First-principles data

When a substitutional Au impurity at the Al site (AuAl) in aluminium nitride (AlN) (charge 0, spin 1, about C1 symmetry, nucleus: N with 3 Al at 1.86 to 1.89 Å and 1 Au at 2.18 Å, 2.18 Å from the atom with the most spin) is calculated with DFT-HSE06, the ¹⁴N isotropic hyperfine coupling constant is 11.4 MHz, the dipolar hyperfine coupling T of ¹⁴N (A∥ = A_iso + 2T) is 9.85 MHz, the ¹⁴N nuclear quadrupole coupling constant is 4.20 MHz, the η_EFG is 0.11, the site spin magnetisation (Voronoi-cell integration) is 0.408 electrons and the l = 0 projected spin population in the atom's PAW sphere is 0.013 electrons.
We ran r2SCAN+rVV10 on wurtzite AlN co-doped with Sr (25% of cation sites) and Sn (25% of cation sites) (fully relaxed, one Al₂₄Sr₁₂Sn₁₂N₄₈ SQS, uniform switching through the layered hexagonal (P6_3/mmc) structure) (remark: not checked against measurements) and found that its activation barrier for ferroelectric switching is 278.0 meV per formula unit, its relative energy of the reversed state (initial state = 0, dopants not redistributed) is -7.4 meV per formula unit and its Ps = ΔP/2 along the c axis is 105.9 μC cm⁻².
We ran DFT-HSE06 on the B-vacancy pair (BC–VSi) in 4H-carborundum (at h-C and h-Si lattice sites, total magnetization 0 μB for q = +1 and 1 μB for q = 0) (remark: one charge is never the lowest (negative U); the same atoms are lower as another defect; the spin is unsure; it has rearranged away from the named sites) and found that its mass-weighted lattice relaxation ΔQ between the +1 and 0 charge states is 1.66 amu^½ Å and its ΔR_max between charge states +1 and 0 is 0.19 Å.
We ran ωB97M-V/SMD//B3LYP-D4 on the aqueous cleavage of the Si-O bond of SiH3-OH by OH⁻ (3 further explicit waters, etchant at 1 mol/L, associative path) (remark: this method missed its lab check) and found that its reactant complex (RC) electronic energy relative to infinitely separated reactants is -73.3 kJ mol⁻¹, its relative electronic energy of TS1 (Si–O bond forming, separated reactants = 0) is -24.9 kJ mol⁻¹, its E_elec rel. to isolated reactants (INT, adduct) is -55.8 kJ mol⁻¹, its electronic energy of TS2 (Si-O bond cleavage) relative to the separated reactants is -22.9 kJ mol⁻¹ and its relative electronic energy of the product complex (separated reactants set to zero) is -70.8 kJ mol⁻¹.
When aqueous oxidation of a corner Si(OH)-Si linkage in an H-terminated 10-atom Si cluster that represents the (111) surface, by H₂O₂ in the presence of NH₃ (1 mol dm⁻³ preassociated etchant, 3 further water molecules treated explicitly, oxidation in more than one elementary step) is calculated with PBE0-D3(BJ)/SMD//B3LYP-D4 (remark: this method missed its lab check; no saddle was found, so a constrained structure stands in for it; in ωB97M-V/SMD it lies below a neighboring minimum, so is no barrier from that side), the ΔG(separated reactants → TS2) for Si–Si bond cleavage at 25 °C is 61.1 kJ mol⁻¹.
We ran PBEsol on rescaled r2SCAN geometries on an unsupported nanowire of diameter 1.67 nm with its axis along [110], made of cubic elemental rhodium (Rh) (space group Fm3̄m) (43 atoms/cell, 300 K, I ∥ wire axis) (remark: not checked against measurements; functionals differ widely on its moments) and found that its ballistic electrical conductance for a chemical potential shift of -0.2 eV is 46.6 G₀, its ballistic electrical conductance for a chemical potential shift of -0.1 eV is 44.8 G₀, its ballistic electrical conductance for a chemical potential shift of +0.1 eV is 43.9 G₀ and its ballistic electrical conductance for a chemical potential shift of +0.2 eV is 44.9 G₀.
We ran ωB97X-D3(BJ) on gaseous Si(OMe)3(Me-amd)⁺ (doublet, cation of: (N,N'-dimethylacetamidinato)trimethoxysilane) and found that its Hirshfeld spin population on the N,N'-dimethylacetamidinato ligand is 0.99.
When the reaction CH3OH* → CH3* + OH* on Mo(110) precovered with 1.1 PhMe per nm² (1.75 nm² cell) is calculated with rev-vdW-DF2 (remark: not checked against measurements), the surface reaction energy ΔE, each adsorbate in its own cell is -1.97 eV.
We ran DFT-r2SCAN on Sb_Ta substitutional defect in amorphous Ta₄N (site-averaged) (remark: not checked against measurements; a learned potential made the glass; other atoms move most in some hops; some hops differ from the host atom's; only 2 sites gave a value; sites were chosen for an easy hop of the host's atom) and found that its activation energy of the vacancy hop relative to that of Ta itself (difference in barriers minus vacancy binding) is 0.15 eV.
We ran LAK on r2SCAN geometries on an O atom (bonded to 1 In, 1 Ga and 1 Zn at 1.82 to 2.14 Å) (the higher in coupling of 2 such) in a-InGaZnO (In:Ga:Zn = 3:2:1) (pristine, quenched model 6) (remark: such values missed their lab check; a learned potential made the glass; the sign means little, as η is near 1) and found that its C_Q(¹⁷O) is 4.33 MHz.
When SiH₃(ads) → SiH₂(ads) + H(ads) on the Pt(111) surface is calculated with harmonic transition-state theory on optB88-vdW//rev-vdW-DF2 (remark: the same calculation in rev-vdW-DF2 missed its lab check on barriers; the saddle is mainly another motion than the bond's breaking), the 200 °C forward rate constant, log10(k/s⁻¹) is 11.8, the 300 °C forward rate constant, log10(k/s⁻¹) is 11.9, the 400 °C forward rate constant, log10(k/s⁻¹) is 11.9 and the lg(k_rev/s⁻¹) at 300 °C, site-normalised, unit coverages is 4.4.
When layered hexagonal (held flat) Al0.75Sc0.25N with P on 2.08% of the anion sites (stress-free, one quasi-random Al36Sc12PN47 cell) is calculated with r2SCAN+rVV10, the ECN(P) is 5.0 and the average bond length of P is 2.268 Å.
When a C atom (in C9H16HfN2; bonded to H, 2 C and Hf; one of 5 alike) of the adsorbed product of the step O-Hf(C5H5)(NMe2)2* + O → O-Hf(C5H5)(NMe2)(NMeCH2)* + OH (earlier: HfCp(NMe2)3 binds at O-H and loses NMe2 as HNMe2) on hydroxylated m-HfO₂(1̄11) slab with 2.3 singly coordinated and 2.3 bridge-bonded OH groups per nm² of surface (coverage = 0.76/nm2) is calculated with r2SCAN ΔSCF on r2SCAN+rVV10 geometries (remark: not checked against measurements; the product may have lower forms), the C 1s BE shift from gas-phase CpHf(NMe2)3 (reference atom: C bonded to H, 2 C and Hf) is -0.32 eV, the initial-state part of the C 1s shift (relative to C bonded to H, 2 C and Hf in gaseous HfCp(NMe2)3) is 0.54 eV and the final-state part of the C 1s core-level shift relative to C bonded to H, 2 C and Hf in gas-phase HfCp(NMe2)3 is -0.86 eV.
When one Ne atom in amorphous-phase SnO₂ is calculated with r2SCAN+rVV10 (remark: not checked against measurements; a learned potential made the glass), the median over 5 cells of the minimum solution energy (relative to the free gas, negative if bound) is 0.48 eV and the dissolution energy at the most favorable site including zero-point energy (referenced to the free gas, negative for binding, median across 5 cells) is 0.53 eV.
When the reaction O-AlMe(OiPr)* + H2O → O-Al(OH)(OiPr)* + CH4 (co-reactant's ligand exchange; following O-H* + AlMe2(OiPr) → O-AlMe(OiPr)* + CH4; the grafted Al is bonded to two O and one OH of the surface) on hydroxylated monoclinic ZrO₂(001), with 7.5 bridging OH per nm² (simulation box cross-sectional area: 1.07 nm2) is calculated with RPBE//r2SCAN+rVV10 (remark: r2SCAN+rVV10 missed its lab check on barriers), the intrinsic activation energy (adsorbed state to transition state) is 0.87 eV, the energy of the transition state with respect to the infinitely separated reactants is 0.61 eV and the activation barrier for the reverse reaction, starting from the adsorbed products is 1.27 eV.
When the gas-phase dissociative electron attachment e⁻ + PtCp2 → PtCp + Cp⁻ is calculated with PBE0-D3(BJ)//ωB97X-D3(BJ) (remark: not checked against measurements), the thermodynamic threshold (T = 0 K) is 1.64 eV.
When an extra B atom in amorphous W50Si20N30 (relaxed from the largest voids, mean over sites) is calculated with DFT-r2SCAN (remark: this method missed its lab check; a learned potential made the glass; the glass settled further at some sites; some hops end in hardly any well; single hops understate the barrier to diffusion), the lowest single-hop migration barrier is 1.02 eV and the solution energy at the saddle point of the lowest-barrier hop, relative to bulk B is 1.11 eV.
When a Si atom (bonded to 4 O at 1.62 to 1.63 Å; 1.8 Å from the defect's centre; 4.2 Å into the amorphous Si4O5N2 from the interface) at an N vacancy (charge 0; spin moment 1 μB; 3.0 Å into the amorphous Si4O5N2 from the interface) in a stack of Si₄O₅N₂-on-silicon system with (001) substrate orientation is calculated with PBEsol ΔSCF on HSE06 geometries (remark: atoms' shifts narrowly missed their lab check; one small model of the interface; the mean of any spin-split line; atoms move off their sites; the frozen core made Si's shifts 12% too large in test molecules), the Si 2p core-level shift (CLS) referenced to the same atom in the defect-free cell is 0.15 eV.
When aqueous Si–O bond cleavage by H2O, assisted by H₃PO₄, in the low-k organosilicate model cluster Si(CH₃)₂(OH)-OH (plus 3 explicit H2O, etchant conc. 1 M, proceeding associatively on a path other than the lowest found) is calculated with PBE0-D3(BJ)/SMD//B3LYP-D4 (remark: this method missed its lab check), the effective activation Gibbs energy at 25 °C (maximum rise above the lowest preceding minimum, reactants included) is 86.4 kJ mol⁻¹.
When interstitial Fe in MoSi2 (space group I4/mmm) is calculated with DFT-r2SCAN, the partial charge on iron from Bader analysis is -1.89 e, the Fe magnetic moment is 1.37 μ_B, the Ω_rel is 18.6 Å3, the nearest Fe–Si separation is 2.07 Å and the nearest Fe–Mo separation is 2.59 Å.
When the gas-phase protolysis MoF5 + CH3CH(CH3)OH → Mo(CH3CH(CH3)O)F4 + HF is calculated with ωB97M-V//ωB97X-D3(BJ) (remark: this method missed its lab check on activation energies), the Δ‡H at 298 K (doublet PES, referenced to separated reactants) is -30.3 kJ mol⁻¹.
We ran ωB97M-V//ωB97X-D3(BJ) on gaseous MnCp(CO)(NCMe)⁺ (sextet, cation of: (acetonitrile)(carbonyl)(cyclopentadienyl)manganese) (remark: a ground state's spin is unsure) and found that its electronic energy gap (quartet minus sextet) is 0.25 eV.
When an O atom (bonded to H and O; donating an H bond to N) of intact adsorbed H2O2 on pristine β-Si₃N₄(0001) (coverage = 0.67/nm2) is calculated with HSE06 ΔSCF on r2SCAN+rVV10 geometries (remark: its lab check passed, but had no case like this; the surface is metastable, as it has a lower form; at best metastable, as a reacted form is lower; less sure, as electrons probably drifted into a level that the hole pulls down), the O 1s core-level binding energy (CLBE, from the surface's pre-adsorption vacuum level, aligned to one measured peak) is 538.75 eV.
When the La-H pair (La_Hf–Hᵢ) in zircon-type hafnium(IV) silicate (charge -1, spin 1/2, about C1 symmetry, nucleus: Si with 4 O at 1.62 to 1.64 Å, 1.87 Å from the atom with the most spin) is calculated with DFT-HSE06 (remark: this charge is never the stable one), the site spin magnetisation (Voronoi-cell integration) is 0.000 electrons, the l = 0 projected spin population in the atom's PAW sphere is -0.003 electrons, the p contribution to the site's PAW-sphere spin magnetisation is -0.004 electrons and the d-orbital spin population in the atom's PAW sphere is 0.005 electrons.
We ran r2SCAN+rVV10 on rock salt ZnO with Ge on 4.17% of the cation sites and compensating vacancies on 4.17% of the cation sites (stress-free, one quasi-random Zn44Ge2O48 cell) (remark: the same calculation in HSE06 missed its lab check) and found that its computed electronic band gap (counting any defect levels) is 1.65 eV.
When a Zn atom (bonded to 3 O; to 4 O without the defect; 1.62 Å from the defect) at an O vacancy (charge 0; the missing O was bonded to 1 Ga and 2 Zn; nearest metals Ga at 1.5 Å, Zn at 1.6 Å, Zn at 1.7 Å, Zn at 3.5 Å and Zn at 3.6 Å) in amorphous GaZnO_x (Ga/Zn = 1/1) is calculated with HSE06 on r2SCAN geometries (remark: such values missed their lab check; a learned potential made the glass), the C_Q (e²qQ/h) of ⁶⁷Zn is 16.3 MHz.
When an O atom (neighbours Ga at 1.86 Å (which has 4 O), Ga at 1.88 Å (4 O), Zn at 1.90 Å (3 O); 2.85 Å from the defect) at an O vacancy (charge +2; the missing O was bonded to 1 In, 1 Ga and 2 Zn; nearest metals Ga at 2.5 Å, In at 2.6 Å, Zn at 2.6 Å, Zn at 3.4 Å and Ga at 3.5 Å) in a-InGaZnO (In:Ga:Zn = 1:2:1) (broadened by 1 eV, energy scale aligned to the experimental peak of ZnO) is calculated with LAK with a full core hole on r2SCAN geometries (remark: such values missed their lab check; a learned potential made the glass), the X-ray absorption onset E_onset at the O K edge (0.25 Mb criterion) is 532.35 eV, the O K-edge XAS centroid (528–548 eV) is 538.68 eV, the O K-edge XANES peak energy (peak 1 of 3) is 533.8 eV, the O K-edge XAS peak position (peak 2 of 3) is 535.8 eV and the O K-edge XANES peak position (peak 3 of 3) is 537.4 eV.
We ran DFT-r2SCAN on an In atom (with a share of the trapped electrons; neighbours O at 2.09, 2.23, 2.31 and 2.42 Å; nearest metal Zn at 2.79 Å; 1.69 Å from the defect) at an O vacancy with one H 2.7 Å away (charge -1; as H on metal; the missing O was bonded to 2 In and 1 Zn; the metals nearest to the vacant site are Zn at 1.7 Å, In at 1.7 Å, In at 2.3 Å, Zn at 3.2 Å and In at 3.3 Å) in amorphous InGaZnO4 of low density (5.53 g/cm³) (remark: such values missed their lab check, which had only other elements; a learned potential made the glass; metals trap two of the electrons, and in HSE06 such forms are almost never as stable as charge +1) and found that its QCC C_Q for In-115 is -235 MHz and its quadrupolar asymmetry is 0.58.
We ran DFT-HSE06 on the Be-C pair (BeB–CB) in h-boron nitride (at the measured lattice, charge -1, spin 1/2, about Cs symmetry, nucleus: N with 1 C at 1.36 Å, 1 B at 1.41 Å and 1 Be at 1.56 Å, 1.36 Å from the atom with the most spin) and found that its ¹⁴N A-tensor eigenvalue of smallest magnitude is -3.91 MHz, its ¹⁴N A-tensor eigenvalue of intermediate magnitude is -8.32 MHz, its largest-magnitude principal component of the nitrogen-14 hyperfine interaction is -8.66 MHz and its core contribution to A_iso(¹⁴N) is -0.28 MHz.
We ran rev-vdW-DF2 on CH₃CHO(ads) → CH₃CO(ads) + H(ads) on Al-terminated NiAl(100) (remark: this method missed its lab check) and found that its activation energy from the adsorbed reactant is 0.60 eV and its apparent activation energy relative to the gas-phase reactant is -1.87 eV.
When a substitutional S impurity at the O site (SO) in alpha-aluminum(III) oxide (space group R3̄c) (charge state +4, off-site S (interstitial–vacancy-like), free-carrier scattering neglected, defect concentration 1×10²⁰ cm⁻³, 300 K, RTA) is calculated with r2SCAN + T-matrix and Boltzmann transport (remark: this method missed its lab check on dopants that give free carriers; the defect's scattering is probably a little low), the phonon frequency f_50 at 50% of the accumulated κph is 3.6 THz and the phonon mean free path ℓ at which the normalised accumulated κ is 50% is 49 nm.
We ran HSE06 on r2SCAN geometries on a Zn atom (bonded to 4 O; 3.38 Å from the defect) at an O vacancy with one H 3.2 Å away (charge -1; as H on metal; the missing O was bonded to 4 Zn; the metals nearest to the vacant site are Zn at 1.5 Å, Zn at 1.6 Å, Zn at 2.0 Å, Zn at 2.7 Å and Zn at 3.2 Å) in amorphous In-Zn oxide (In:Zn = 1:3) (remark: such values missed their lab check; a learned potential made the glass; it may ionize in a larger cell; metals trap two of the electrons, and in HSE06 such forms are almost never as stable as charge +1) and found that its C_Q (e²qQ/h) of ⁶⁷Zn is -12.4 MHz.